Calculated properties

HSE06 run on SrCuGa2Al [I-4m2, tetragonal], Cd at the Ga position, 1 in 10 finished: substitution energy E_sub = 0.62 eV
HSE06 run on Au5CuBi [P4/mmm, tetragonal], Ni at the Cu position, 1 in 4 finished: substitution energy E_sub = 0.71 eV